{"compound": "(11-20)-oriented ordered InP0.5Sb0.5 surface", "space_group": "P3m1", "system": "8.7 Å thick layer", "method": "GGA-PBEsol", "electron affinity (EA) [eV]": 3.89}
{"compound": "InSbTe3", "system": "2D form", "method": "r²SCAN", "electron affinity (EA) [eV]": 5.13}